Q: What does LAK on r²SCAN geometries give for an In atom (bonded to 5 O at 2.03 to 2.20 Å) in low-density a-InGaZnO4 (ρ = 4.75 g/cm³) (defect-free, quenched sample 2) (remark: such values missed their lab check, which had only other elements; a learned potential made the glass)?
A: The quadrupole coupling C_Q of ¹¹⁵In is -274 MHz.